First-principles data

r²SCAN+D3(BJ) run on BiN2F5 (Immm) finished: density = 3.907 g/cm³, mean distance to the nearest neighbour = 1.767 Å, lattice constant a = 4.278 Å, lattice constant b = 7.409 Å, lattice constant c = 8.903 Å, mean distance from the Bi site to its 6 nearest neighbours = 2.022 Å
r2SCAN run on hexagonal Rb2AuCuTe2 (P-6m2, hexagonal) finished: density = 5.807 g/cm³, mean distance to the nearest neighbour = 3.032 Å, lattice constant a = 4.628 Å, lattice constant c = 10.59 Å, mean distance from the Rb site to its 12 nearest neighbours = 3.761 Å